| Crystal | Space group | Case | Method | Result | experimental value |
|---|---|---|---|---|---|
| marcasite-type ruthenium diphosphide | - | Ge incorporated on the P sublattice (Ge_{P}), 25% Ge doping | r2SCAN meta-GGA | lattice constant a 5.263 Å; lattice constant b 5.963 Å; lattice constant c 2.911 Å; mean distance from the doped site to its 4 nearest neighbours 2.466 Å; change in volume per atom 4.572 % | - |
| GaSb | - | (110) film, about 11 Å thick | DFT (PBE) | lattice constant a 4.394 Å; lattice constant b 6.215 Å; mean distance to the nearest neighbour 2.676 Å; height between the outermost atoms 9.297 Å | - |
| zinc blende cadmium sulfide | - | - | DFT (PBEsol) | lattice constant a 5.817 Å; density 4.875 g/cm³; mean distance to the nearest neighbour 2.519 Å; mean distance from Cd to its 4 nearest neighbours 2.519 Å | a = 5.82 Å (cubic, X-ray diffraction), density 4.82 g/cm³ (cubic) |
| monoclinic lithium zinc germanate | No. 7 | N incorporated on the O sublattice (N_{O}) (site 3 of 4), 12.5% N doping | DFT (PBEsol) | lattice constant a 5.052 Å; lattice constant b 5.498 Å; lattice constant c 8.158 Å; mean distance from the doped site to its 4 nearest neighbours 1.980 Å; change in volume per atom 1.459 % | - |
| rhombohedral MnGa4 | No. 166 | Ge incorporated on the Ga sublattice (Ge_{Ga}), substitution level 1/24 | DFT (PBEsol) | lattice constant a 7.842 Å; lattice constant c 4.779 Å; mean distance from the doped site to its 2 nearest neighbours 2.357 Å; change in volume per atom 0.021 % | - |
| Mg2ZnO3 | P-3m1 | Cl substituting for O (next to 3 Mg and 3 Zn), 1 in 12 | DFT (PBE) | lattice constant a 3.096 Å; lattice constant c 7.671 Å; mean distance from the doped site to its 6 nearest neighbours 2.414 Å; change in volume per atom 8.320 % | - |
| Ge3SiO8 | Cmmm | In substituting for Ge (site 2 of 2), 1 in 6 | DFT (PBEsol) | lattice constant a 6.333 Å; lattice constant b 6.229 Å; lattice constant c 5.795 Å; mean distance from the doped site to its 6 nearest neighbours 2.075 Å; change in volume per atom 4.854 % | - |
| tetragonal zirconia | - | - | DFT (PBE) | lattice constant a 3.623 Å; lattice constant c 5.280 Å; density 5.905 g/cm³; mean distance to the nearest neighbour 2.080 Å; mean distance from Zr to its 4 nearest neighbours 2.080 Å | a = 5.11 Å (tetragonal, face-centred fluorite-type cell), density 6.1 g/cm³ (tetragonal, theoretical density) |
| monoclinic RuIr | No. 12 | - | DFT (PBEsol) | lattice constant a 8.906 Å; lattice constant b 2.683 Å; lattice constant c 4.652 Å; density 17.79 g/cm³; mean distance to the nearest neighbour 2.668 Å; β of the conventional cell 99.99 ° | - |
| monoclinic ordered Zr0.5Ti0.5Si0.5Ge0.5 | No. 6 | Al incorporated on the Si sublattice (Al_{Si}) (next to 2 Ge, 4 Ti and 3 Zr), 12.5% Al doping | DFT (PBEsol) | lattice constant a 5.215 Å; lattice constant b 3.734 Å; lattice constant c 13.62 Å; mean distance from the doped site to its 9 nearest neighbours 2.715 Å; change in volume per atom 0.658 % | - |
| monoclinic ordered Ga0.5Al0.5As0.75Sb0.25 | No. 5 | P incorporated on the As sublattice (P_{As}) (site 1 of 2), substitution level 1/12 | DFT (PBEsol) | lattice constant a 12.87 Å; lattice constant b 5.783 Å; lattice constant c 5.784 Å; mean distance from the doped site to its 4 nearest neighbours 2.383 Å; change in volume per atom -0.756 % | - |
| molybdenum monocarbide | - | (11-20) film, approximately 7 Å thick | DFT (PBE) | lattice constant a 2.824 Å; lattice constant b 5.046 Å; mean distance to the nearest neighbour 2.115 Å; height between the outermost atoms 5.641 Å | - |
| Zr3N2 | R-3c | O substituting for N, 1 in 12 | r2SCAN meta-GGA | lattice constant a 5.649 Å; lattice constant c 15.71 Å; mean distance from the doped site to its 6 nearest neighbours 2.308 Å; change in volume per atom -0.064 % | - |
| 3C-silicon carbide | No. 216 | N incorporated on the C sublattice (N_{C}), substitution level 1/16 | DFT (PBE) | lattice constant a 4.376 Å; mean distance from the doped site to its 4 nearest neighbours 1.923 Å; change in volume per atom -0.822 % | - |
| tetragonal ordered In0.5Al0.5N | No. 122 | - | r2SCAN meta-GGA | lattice constant a 4.708 Å; lattice constant c 9.184 Å | - |
| tetragonal W7Ta | No. 115 | - | DFT (PBEsol) | lattice constant a 5.055 Å; lattice constant c 5.056 Å; density 18.87 g/cm³; mean distance to the nearest neighbour 2.598 Å; mean distance from Ta to its 14 nearest neighbours 2.937 Å | - |
| orthorhombic ordered W0.5Mo0.5Se2 | No. 51 | - | PBE+D3(BJ) | lattice constant a 12.74 Å; lattice constant b 3.277 Å; lattice constant c 5.677 Å; density 8.347 g/cm³; mean distance to the nearest neighbour 2.529 Å; mean spacing of the layers 6.369 Å | - |
| cubic RuNiAl2 | No. 225 | Ga incorporated on the Al sublattice (Ga_{Al}), substitution level 1/16 | DFT (PBEsol) | lattice constant a 5.842 Å; mean distance from the doped site to its 8 nearest neighbours 2.528 Å; change in volume per atom 0.116 % | - |
| orthorhombic CoNiSi2 | No. 31 | Sb incorporated on the Si sublattice (Sb_{Si}) (site 2 of 2), -1.5% biaxial strain in the (100) plane (indexed on the ordered cell), 25% Sb doping | DFT (PBEsol) | lattice constant a 3.515 Å; lattice constant b 5.088 Å; lattice constant c 5.634 Å; mean distance from the doped site to its 8 nearest neighbours 2.569 Å; change in volume per atom 9.004 % | - |
| SnGeSe2 | Pmc21 | - | rev-vdW-DF2 | lattice constant a 4.030 Å; lattice constant b 4.447 Å; lattice constant c 11.30 Å; density 5.728 g/cm³; mean distance to the nearest neighbour 2.637 Å; mean spacing of the layers 5.649 Å | - |
| orthorhombic Li2RuSb2 | No. 63 | Sn incorporated on the Sb sublattice (Sn_{Sb}), 12.5% Sn doping | DFT (PBEsol) | lattice constant a 6.032 Å; lattice constant b 13.92 Å; lattice constant c 4.954 Å; mean distance from the doped site to its 10 nearest neighbours 2.994 Å; change in volume per atom -0.531 % | - |
| tetragonal cadmium thioaluminate | No. 141 | - | DFT (PBEsol) | lattice constant a 7.252 Å; lattice constant c 10.25 Å | - |
| trigonal MoVS3Te | No. 156 | - | PBE+D3(BJ) | lattice constant a 3.239 Å; lattice constant c 12.07 Å | - |
| Sn3SSe5 | - | sheet | r2SCAN meta-GGA | lattice constant a 6.595 Å; lattice constant b 11.43 Å; mean distance to the nearest neighbour 2.659 Å; height between the outermost atoms 3.163 Å; mean distance from S to its 3 nearest neighbours 2.599 Å | - |